Computed values

Crystal	Symmetry	Case	Method	Remark	Result
B4C	Cm	interstitial As, in the growth that favours it most, with chemical potentials relative to the elements of -0.51 eV for As	r2SCAN with HSE06 band edges	a lower state may be missing; the guest may have taken a host atom's site; not checked against measurements	formation energy with Fermi level at valence band top (charge +2) 6.71 eV; formation energy with Fermi level at valence band top (charge +1) 7.10 eV; formation energy with Fermi level in mid gap 9.00 eV
breakdown of CoH(PF2)(PF3)2 already adsorbed on Al/Co-terminated CoAl(110) into CoH(PF3)2* and PF2*	-	-	optB88-vdW//rev-vdW-DF2	this method puts whole depositions too far uphill; the program warned about an electronic state	reaction energy (each species adsorbed separately) 0.08 eV
free film of brookite (Pbca) TiO2	-	bare, from bulk and surface energies alone	one-shot HSE06 on r2SCAN+rVV10 orbitals and geometries	the same calculation in r2SCAN+rVV10 missed its lab check; probably wrong, as the bulk phases come out in the wrong order	thickness above which it is more stable than the rutile (P42/mnm) phase (at that phase's density) 2.5 nm
aluminum diffusion along the Σ11 (113)[1-10] symmetric tilt grain boundary in face-centered cubic copper	-	-	PBEsol	the same calculation in r2SCAN missed its lab check	activation energy including any defect formation (along [1-10]) 1.41 eV; activation energy including any defect formation (along [33-2]) 1.90 eV; activation energy in the easiest direction minus the bulk's -0.57 eV; activation energy in the easiest direction minus the bulk's, plus the segregation energy -0.69 eV